First-principles data

single Ru adatom on the Co_0.75Ir_0.25 top layer of Co(0001); RPBE (remark: the added element's arrangement is assumed); distance to the nearest Co atom (at its lowest site) 2.37 Å; height above the clean surface's outermost atom (at its lowest site) 1.74 Å; Bader charge (at its lowest site) 0.01 e; magnitude of its Hirshfeld spin moment (at its lowest site) 2.14 μB
single Rh adatom on the Rh_0.75Co_0.25 surface alloy on Rh(111) (alloyed in the top layer only); GGA-PBEsol (remark: the program warned about an electronic state; the added element's arrangement is assumed); distance to the nearest Co atom (at its lowest site) 2.27 Å; height above the clean surface's outermost atom (at its lowest site) 1.67 Å; Bader charge (at its lowest site) -0.07 e; magnitude of its Hirshfeld spin moment (at its lowest site) 1.00 μB
single Co adatom on a pseudomorphic Co bilayer on the Cu(100) surface; GGA-PBEsol (remark: the added element's arrangement is assumed); distance to the nearest Co atom (at the easiest hop's saddle) 2.16 Å; height above the clean surface's outermost atom (at the easiest hop's saddle) 1.67 Å; Bader charge (at the easiest hop's saddle) 0.05 e; magnitude of its Hirshfeld spin moment (at the easiest hop's saddle) 2.13 μB
lone Ru adatom on Ru(0001) capped with one pseudomorphic Co monolayer; GGA-PBEsol (remark: the adatom is metastable, as it's lower once it enters or rearranges the surface; it's partly embedded in the top layer; functionals disagree on its spin; the added element's arrangement is assumed); distance to the nearest Co atom (at its lowest site) 2.21 Å; height above the clean surface's outermost atom (at its lowest site) 0.78 Å; Bader charge (at its lowest site) -0.14 e; magnitude of its Hirshfeld spin moment (at its lowest site) 0.48 μB
lone Co adatom on Mo(110) with Co substituting for one in four surface-layer atoms; GGA-PBEsol (remark: the added element's arrangement is assumed); distance to the nearest Co atom (at its lowest site) 2.21 Å; height above the clean surface's outermost atom (at its lowest site) 1.37 Å; Bader charge (at its lowest site) -0.28 e; magnitude of its Hirshfeld spin moment (at its lowest site) 1.42 μB